First-principles data

single Al atom on S-deficient freestanding monolayer 1T-HfS2, one S atom removed from the top surface was studied in rev-vdW-DF2 on r2SCAN+rVV10 geometries (remark: the same calculation in r2SCAN+rVV10 missed its lab check), where its depth of the deepest binding site below the free-atom energy (positive if bound) equals 2.51 eV, its ΔE_TS for atom permeation, referenced to the gas-phase atom equals -0.44 eV, its energy change from an adatom on the pristine sheet to the most stable site equals -0.03 eV and its transition-state energy for passing through the sheet, relative to an adatom on the pristine sheet equals 2.03 eV.
Within transition-state theory on r2SCAN+rVV10, one NH3 molecule in CH2-bridged OSG (SiCOH) with CH2 at 25% of the bridging sites (modeled as Si32C16O48H32) (at one cell's bottleneck, centred 1.92 Å from the nearest atom of the undisturbed glass, closest contact H to H 1.93 Å) (remark: not checked against measurements; the glass is a bond-switching model; a lower path may be missing; the top is approximate, as no saddle converged; uncertain by an order of magnitude or more; a real film may be far more permeable) is found to have a common logarithm of that cell's permeation coefficient in mol/(m s Pa) for a dilute gas at 200 °C of -23.9 and a common logarithm of that cell's permeation coefficient in mol/(m s Pa) for a dilute gas at 400 °C of -21.5.